1. ScAl (Pm-3m, No. 221), oxygen trapped by the aluminum vacancy, O adjacent to 1 Al and 4 Sc: r²SCAN (remark: rough, from a coarse k-mesh) relaxation volume -2.0 Å^3
2. a-In-Ga-O (cation ratio In:Ga = 1:2), O atom (bonded to 3 In and 1 Ga at 2.11 to 2.31 Å), pristine, quenched model 2: LAK on r²SCAN geometries (remark: such values missed their lab check; a learned potential made the glass) NQCC C_Q for ¹⁷O -2.16 MHz
3. the aqueous cleavage of the Si-N bond of Si(OH)3-N(SiH3)2 (a cluster model of silicon nitride) by HF with H3O⁺, 3 further explicit waters, etchant at 1 mol/L, its parts already together, associative path: DLPNO-CCSD(T)/CBS//B3LYP-D4 plus ωB97M-V/SMD solvation (remark: this method missed its lab check) Gibbs energy change ΔG for forming the prereaction complex from the separated reactants at 25 °C 28.3 kJ/mol, G<sub>rel</sub> of the 1st TS (Si–F formation with 2-fold H transfer, 25 °C, separated reactants as reference) 59.2 kJ/mol, ΔG(separated reactants → intermediate adduct) at 25 °C 5.8 kJ/mol, Gibbs energy at 25 °C of the second transition state, where the silicon–nitrogen bond breaks, referenced to infinitely separated reactants 14.6 kJ/mol, G<sub>rel</sub> of the product complex (25 °C, reference: infinitely separated reactants) -39.6 kJ/mol
4. the gas-phase reaction SeMe(OH) → SeMe + OH: a collision-limit estimate on ωB97M-V//PBE0-D3(BJ) (remark: not checked against measurements) upper-bound log10 k(p→∞) at 200 °C, with k in s⁻¹ -12.0, upper-bound log10 k(p→∞) at 300 °C, with k in s⁻¹ -6.9, upper-bound log10 k(p→∞) at 400 °C, with k in s⁻¹ -3.4
5. Ti<sub>2</sub>AlC (P6<sub>3</sub>/mmc, No. 194), interstitial Mo (Mo<sub>i</sub>) diffusion: PBEsol on r²SCAN geometries (remark: not checked against measurements) activation energy for migration within the (001) plane 0.78 eV, highest saddle-point energy along the Mo diffusion path relative to bulk Mo 3.06 eV
6. F adatom on amorphous InGaZnO<sub>4</sub> with 6.9 OH/nm², surface coverage 0.86 /nm²: ωB97M-V//r²SCAN+rVV10 (remark: not checked against measurements; one small patch, and a learned potential made the glass; the surface is metastable, as it has a lower form) E<sub>ad</sub> (negative values indicate attraction to the surface) -1.89 eV, adsorption energy relative to ½ F<sub>2</sub> -1.07 eV
7. trimethyl(pyrrolidino)silane adsorbed on hydroxylated α-Al2O3(0001), with 15.3 bridging OH per nm², coverage 0.73 per nm², intact: ωB97M-V//r²SCAN+rVV10 (remark: not checked against measurements) E<sub>ad</sub> (negative values indicate attraction to the surface) -0.97 eV
8. Al2Lu (Fd-3m), randomly placed Al atoms on Lu sites, 5.9 per 100 lattice sites, or 18% of the Lu sites: PBEsol typical spacing from one lutetium atom to the closest other lutetium atom 3.33 Å, typical nearest-neighbor distance from Lu to Al 3.11 Å, typical spacing from one aluminum atom to the closest other aluminum atom 2.69 Å
9. a Si dangling bond (backed by three O) near the interface of SiO2 on Si(001) (model 3), 3.6 Å into the amorphous SiO2 from interface 2, total charge 0, reaction: Si• + NH3 → Si-NH2 + H: RPBE (remark: one path at one site in one model; the bonds that change differ from those named; not checked against measurements) ΔE<sub>TS</sub> vs. DB⁰ + NH<sub>3</sub>(g) 0.60 eV
10. the reaction AlH2(acac)* → AlH2* + acac* on Ru(0001), acac: acetylacetonate: r²SCAN+rVV10//rev-vdW-DF2 (remark: this method puts whole depositions too far uphill) reaction energy with each species adsorbed separately 1.11 eV
11. Al<sub>3</sub>Hf (I4/mmm, No. 139), Al-on-Hf antisite defect, TiAl3 prototype, Pearson symbol tI8: PBEsol + dilute-defect thermodynamics (remark: not checked against measurements) Arrhenius formation energy at 300 °C at exact stoichiometry 1.93 eV, E<sub>f</sub>^eff (300 °C, 0.2 at.% excess Al) 0.00 eV, E<sub>f</sub>^eff (300 °C, 0.2 at.% excess Hf) 2.99 eV
12. gaseous ZrCl3(StBu), name: (tert-butanethiolato)trichlorozirconium: r²SCAN-D4//ωB97X-D3(BJ) (remark: not checked against measurements) vertical IE 9.13 eV, adiabatic ionization potential 8.76 eV, EA_vert 1.12 eV, adiabatic electron affinity (EA_a) 1.51 eV, vertical electron detachment energy of the anion 1.75 eV
13. a-SiO<sub>2</sub> with a surface OH coverage of 4.1 per nm², reaction Mo(CO)6 → Mo(CO)5* + CO at a full inhibitor layer of butyltrihydroxysilane (bound by Si(nBu)(OH)3 + H* → SiC4H11O2* + H2O; 2.8 per nm²), A = 1.45 nm², P = 10 Pa: transition-state theory on optB88-vdW//r²SCAN+rVV10 (remark: not checked against measurements; from a constrained structure, not a true saddle; one patch of a glass that a learned potential made; the slab has a lower form; with estimated vibrations) log₁₀ of the net reaction rate per surface site (s⁻¹) at 150 °C, side reactions ignored -15.0, log₁₀ of the net reaction rate per surface site (s⁻¹) at 250 °C, side reactions ignored -11.8, log₁₀ of the net reaction rate per surface site (s⁻¹) at 350 °C, side reactions ignored -9.7
14. gaseous HNC⁺, doublet, cation of: hydrogen isocyanide: ωB97X-D3(BJ) ω_1 (harmonic, 4 modes in ascending order) 648 1/cm, ω_2 (harmonic, 4 modes in ascending order) 648 1/cm, ω_3 (harmonic, 4 modes in ascending order) 2348 1/cm, ω_4 (harmonic, 4 modes in ascending order) 3573 1/cm
15. an isolated pair of neutral Xe and Bi atoms, lowest electronic state found: scalar-relativistic r²SCAN HOMO eigenvalue at an interatomic distance of 0.4 Å -4.80 eV, HOMO eigenvalue at an interatomic distance of 0.45 Å -3.90 eV, HOMO eigenvalue at an interatomic distance of 0.5 Å -4.01 eV, HOMO eigenvalue at an interatomic distance of 0.6 Å -4.55 eV, HOMO eigenvalue at an interatomic distance of 0.7 Å -2.30 eV, HOMO eigenvalue at an interatomic distance of 0.8 Å -3.34 eV
16. polar orthorhombic (Pca21) ZrO2 with La on 6.25% of the cation sites and compensating vacancies on 1.56% of the O sites, stress-free, one quasi-random Zr30La2O63 cell, single domain, axis 1 the long one and 3 along the polarization as counted from fluorite: PBEsol (remark: not checked against measurements) d33 -2.8 pm/V, d31 -2.2 pm/V, d32 -3.4 pm/V, d15 -3.9 pm/V, d24 9.5 pm/V, d<sub>33</sub>,f of a substrate-clamped film along the c axis -4.71 pm/V
17. the gas-phase dissociative electron attachment e⁻ + SiCl3(NSi2H6) → SiCl3 + NSi2H6⁻: B2GP-PLYP-D3(BJ)//ωB97X-D3(BJ) (remark: not checked against measurements) thermochemical threshold at 0 K 2.08 eV
18. polar o-phase (Pca21) ZrO<sub>2</sub> (011) film with 12 layers of metal ions and vacuum on both sides, polar c axis, 38 Å² surface cell with 3 H<sub>2</sub>O adsorbed per face and 1 H⁺ moved from the P+ face to the P− face: r²SCAN+rVV10 (remark: not checked against measurements) normalised mid-film polar displacement δ/δ<sub>bulk</sub> along the bulk displacement direction 104 %, in-plane polar displacement of cations relative to anions at the film centre (magnitude) 0.206 Å, polar displacement of cations relative to anions at the film center, toward the positive surface 0.219 Å
19. argon–rubidium neutral-atom pair in isolation, lowest-energy state found, with respect to the isolated atoms: scalar-relativistic CCSD(T) (remark: not checked against measurements) interatomic potential at 0.9 Å 208.3 eV, interatomic potential at 1 Å 141.7 eV, interatomic potential at 1.1 Å 97.98 eV, interatomic potential at 1.2 Å 69.86 eV, interatomic potential at 1.3 Å 50.88 eV, interatomic potential at 1.4 Å 37.83 eV
20. clean (100) surface of silicon with p(2×2) ordering of buckled dimers, surface Si atom (bonded to H and 3 Si, and to Al of the adsorbate; 0.6 Å below the adsorbate-free surface's top heavy atom) beside reacted AlHMe2 (split into CH4Al (on Si) and CH3 (on Si)), at a coverage of 0.85/nm²: r²SCAN on r²SCAN+rVV10 geometries (remark: other products may be lower) ground-state QTAIM charge of Si 0.06 e, Bader charge on Si in the core-hole state, including the charge of the hole -0.83 e
21. an extra O atom in amorphous TiN, mean over cells, without zero-point energy: r²SCAN (remark: not checked against measurements; a most stable site has a host atom moved to another place, and a lower one may have been missed; leaves out a cell with no converged saddle; for H in metallic glasses such barriers are mostly above the measured ones; a learned potential made the glass) energy barrier to diffusion E<sub>diff</sub> 3.47 eV
22. Ru self-diffusion along the coincidence interface of Ru(0001) with two sheets of graphene, lattice-matched at 13:16 surface cells with a 13.9° twist, mismatch strain of -1% and -1% taken up by graphene: RPBE+D4 (remark: the same calculation in r2SCAN missed its lab check; an idealized interface; its dispersion energy is unsure; not relaxed in its magnetic state) Ru vacancy formation energy 1.32 eV
23. gas-phase reaction [TiF4]2 → 2 TiF4: CCSD(T)//PBE0-D3(BJ) (remark: not checked against measurements) dissociation enthalpy at 298 K 47.5 kJ/mol
24. clean tungsten (110) surface, trimethylaluminium adsorbed on a full inhibitor layer of acetic acid (bound by AcOH → C2H3O2* + ½ H2; 7.4 per nm²), simulation cell cross-section 1.48 nm²: optB88-vdW//r²SCAN+rVV10 (remark: not checked against measurements) adsorption energy of the intact molecule, negative when bound -1.24 eV